First-principles data

1. In2TeSe [P4/mmm]: PBE density of states within about 0.4 eV of the Fermi level 0.444 states/eV per atom
2. Na2CuF4(010) slab [P21/c], 13.8 Å thick film: PBEsol electron affinity 4.33 eV